Calculated properties

compound & symmetry & case & method & remark & formation energy [eV] \\
\hline
Al$_{7}$Cu$_{2}$NiPt$_{2}$ & #8 & neutral Cu vacancy defect (Vac$_{Cu}$) (next to 5 Al and 3 Ni), 36-atom cell, μ$_{i}$ = μ$_{i}$(pure element) & HSE06 & doubtful: it includes the strain energy of another functional's geometry & 0.25 \\